Task: estimate the r²SCAN result for the (100) surface plane of YCu2ScS4 (Pm, #6) (remark: may be polar).
Answer: surface energy σ 0.53 J/m^2

Task: estimate the r²SCAN result for the (110) surface plane of Si3As2H6 (I213, #199) (remark: may be polar).
Answer: surface energy σ 0.32 J/m^2